trigonal silver fulminate (AgNCO) (R-3, no. 148) by r2SCAN+D3(BJ)-ATM → lowest q = 0 optical phonon frequency ν_opt (minus sign if imaginary) 22.22 cm-1, ε∞ (isotropic average) 3.588, direction-averaged n(0) 1.894, linear birefringence (e-ray index minus o-ray index) 0.370
AlNiRuTi (F-43m, no. 216), lattice parameters set to TiRuRhAl values by DFT-HSE06 → DOS near EF (about ±0.2 eV) 0.220 states/eV per atom, degree of spin polarisation around EF 100 %, maximum atom-resolved spin moment 0.839 μB